With r²SCAN, we obtain for Mg4CdS5 (space group I-4m2, #119) a mean Bader basin volume (Mg) of 6.4 Å³, a mean Bader basin volume (Cd) of 20.4 Å³ and a mean Bader basin volume (S) of 37.2 Å³.

Calculations on V4ZnC2S (space group P-6m2) with r²SCAN yield a mean Bader basin volume (V) of 9.0 Å³, a mean Bader basin volume (Zn) of 18.1 Å³, a mean Bader basin volume (C) of 11.0 Å³ and a mean Bader basin volume (S) of 15.9 Å³.

Calculations on BaTc(PO4)2 (space group C2/m, #12) with r²SCAN yield a mean Bader basin volume (Ba) of 25.1 Å³, a mean Bader basin volume (Tc) of 10.4 Å³, a mean Bader basin volume (P) of 2.9 Å³ and a mean Bader basin volume (O) of 15.4 Å³.

With r²SCAN, we obtain for Ca2YAg3 (space group P4/mmm) a mean Bader basin volume (Ca) of 15.2 Å³, a mean Bader basin volume (Y) of 17.0 Å³ and a mean Bader basin volume (Ag) of 33.5 Å³.

With r²SCAN, we obtain for CuV4O11 (space group Cm, #8) a mean Bader basin volume (Cu) of 9.3 Å³, a mean Bader basin volume (V) of 6.6 Å³ and a mean Bader basin volume (O) of 13.5 Å³.

Calculations on PaNpO4 (space group R-3m, #166) with r2SCAN+U yield a mean Bader basin volume (Pa) of 15.1 Å³, a mean Bader basin volume (Np) of 17.6 Å³ and a mean Bader basin volume (O) of 12.6 Å³.

With r²SCAN, we obtain for Y5Mg16Cu5 (space group Cmcm, #63) a mean Bader basin volume (Y) of 18.9 Å³, a mean Bader basin volume (Mg) of 17.1 Å³ and a mean Bader basin volume (Cu) of 39.9 Å³.

Calculations on MgZnAl (space group Pnma) with r²SCAN yield a mean Bader basin volume (Mg) of 6.8 Å³, a mean Bader basin volume (Zn) of 29.8 Å³ and a mean Bader basin volume (Al) of 16.1 Å³.

Calculations on Hf5Fe6Al (space group Immm, #71) with r²SCAN yield a mean Bader basin volume (Hf) of 13.2 Å³, a mean Bader basin volume (Fe) of 16.7 Å³ and a mean Bader basin volume (Al) of 9.0 Å³.

Calculations on CaMgIn (space group P-62m) with r²SCAN yield a mean Bader basin volume (Ca) of 15.9 Å³, a mean Bader basin volume (Mg) of 11.9 Å³ and a mean Bader basin volume (In) of 52.9 Å³.

With r²SCAN, we obtain for Ti2MoAl (space group Fm-3m, #225) a mean Bader basin volume (Ti) of 11.1 Å³, a mean Bader basin volume (Mo) of 23.8 Å³ and a mean Bader basin volume (Al) of 17.5 Å³.

Calculations on LaPtAs (space group I41md, #109) with r²SCAN yield a mean Bader basin volume (La) of 21.4 Å³, a mean Bader basin volume (Pt) of 25.0 Å³ and a mean Bader basin volume (As) of 21.9 Å³.

With r2SCAN+rVV10, we obtain for C22H16O2 (space group P1, #1) a mean Bader basin volume (C) of 10.7 Å³, a mean Bader basin volume (H) of 6.6 Å³ and a mean Bader basin volume (O) of 16.6 Å³.

Calculations on ScVRu2 (space group Fm-3m) with r²SCAN yield a mean Bader basin volume (Sc) of 9.1 Å³, a mean Bader basin volume (V) of 10.3 Å³ and a mean Bader basin volume (Ru) of 19.5 Å³.

With r2SCAN+rVV10, we obtain for C9H12CuN2O7 (space group P-1) a mean Bader basin volume (N) of 14.6 Å³, a mean Bader basin volume (H) of 3.9 Å³, a mean Bader basin volume (Cu) of 10.3 Å³, a mean Bader basin volume (C) of 8.2 Å³ and a mean Bader basin volume (O) of 16.2 Å³.

Calculations on SD-Li2PO2N with r²SCAN yield a mean Bader basin volume (Li) of 3.0 Å³, a mean Bader basin volume (P) of 3.0 Å³, a mean Bader basin volume (O) of 16.1 Å³ and a mean Bader basin volume (N) of 15.9 Å³.

Calculations on Cu4AgZn8 (space group I4/mmm, #139) with r²SCAN yield a mean Bader basin volume (Cu) of 12.7 Å³, a mean Bader basin volume (Ag) of 18.6 Å³ and a mean Bader basin volume (Zn) of 13.6 Å³.

With r²SCAN, we obtain for K2CuF5 (space group P4/mmm, #123) a mean Bader basin volume (K) of 19.1 Å³, a mean Bader basin volume (Cu) of 6.8 Å³ and a mean Bader basin volume (F) of 14.9 Å³.

Calculations on Mo2RhPt6 (space group C2/m, #12) with r²SCAN yield a mean Bader basin volume (Mo) of 12.2 Å³, a mean Bader basin volume (Rh) of 14.1 Å³ and a mean Bader basin volume (Pt) of 16.1 Å³.

With r2SCAN+rVV10, we obtain for C18H16ClN2OP (space group P-1, #2) a mean Bader basin volume (C) of 11.1 Å³, a mean Bader basin volume (H) of 6.4 Å³, a mean Bader basin volume (P) of 5.0 Å³, a mean Bader basin volume (O) of 19.0 Å³, a mean Bader basin volume (N) of 14.9 Å³ and a mean Bader basin volume (Cl) of 32.8 Å³.

Calculations on Ti3W (space group Cmcm) with r²SCAN yield a mean Bader basin volume (Ti) of 12.9 Å³ and a mean Bader basin volume (W) of 27.4 Å³.

Calculations on RbKPdS2 (space group Imm2, #44) with r2SCAN+rVV10 yield a mean Bader basin volume (Rb) of 25.3 Å³, a mean Bader basin volume (K) of 21.1 Å³, a mean Bader basin volume (Pd) of 21.1 Å³ and a mean Bader basin volume (S) of 28.3 Å³.

Calculations on Cs2CaIBr3 (space group Immm, #71) with r2SCAN+rVV10 yield a mean Bader basin volume (Cs) of 42.0 Å³, a mean Bader basin volume (Ca) of 13.3 Å³, a mean Bader basin volume (I) of 48.9 Å³ and a mean Bader basin volume (Br) of 46.1 Å³.

With r²SCAN, we obtain for Y2Ni3AlSi4 (space group P-4m2, #115) a mean Bader basin volume (Y) of 14.4 Å³, a mean Bader basin volume (Ni) of 15.2 Å³, a mean Bader basin volume (Al) of 6.8 Å³ and a mean Bader basin volume (Si) of 17.8 Å³.

With r²SCAN, we obtain for ScPd8 (space group I4/mmm, #139) a mean Bader basin volume (Sc) of 9.6 Å³ and a mean Bader basin volume (Pd) of 16.0 Å³.

With r²SCAN, we obtain for ZrRhIn (space group P-62m, #189) a mean Bader basin volume (Zr) of 14.7 Å³, a mean Bader basin volume (Rh) of 22.2 Å³ and a mean Bader basin volume (In) of 19.5 Å³.

Calculations on Ca2MgPd4Ge3 (space group P-4m2, #115) with r²SCAN yield a mean Bader basin volume (Ca) of 14.0 Å³, a mean Bader basin volume (Mg) of 6.4 Å³, a mean Bader basin volume (Pd) of 23.9 Å³ and a mean Bader basin volume (Ge) of 20.1 Å³.

With r²SCAN, we obtain for Al2GeO4(OH)2 (space group C2/c, #15) a mean Bader basin volume (Al) of 3.2 Å³, a mean Bader basin volume (Ge) of 7.6 Å³, a mean Bader basin volume (O) of 13.5 Å³ and a mean Bader basin volume (H) of 1.5 Å³.

Calculations on K3VO2(SO4)2 (space group P21) with r²SCAN yield a mean Bader basin volume (K) of 20.1 Å³, a mean Bader basin volume (V) of 7.0 Å³, a mean Bader basin volume (S) of 3.6 Å³ and a mean Bader basin volume (O) of 17.5 Å³.

With r2SCAN+rVV10, we obtain for C8H12ClNO6 (space group P-1, #2) a mean Bader basin volume (C) of 9.4 Å³, a mean Bader basin volume (H) of 4.6 Å³, a mean Bader basin volume (O) of 15.8 Å³, a mean Bader basin volume (N) of 11.9 Å³ and a mean Bader basin volume (Cl) of 5.5 Å³.

Calculations on Sr6AgIn5 (space group Cmmm, #65) with r²SCAN yield a mean Bader basin volume (Sr) of 21.9 Å³, a mean Bader basin volume (Ag) of 39.6 Å³ and a mean Bader basin volume (In) of 44.6 Å³.

Calculations on Na8Mn4O11 (space group P1, #1) with r2SCAN+U yield a mean Bader basin volume (Na) of 7.9 Å³, a mean Bader basin volume (Mn) of 8.8 Å³ and a mean Bader basin volume (O) of 14.3 Å³.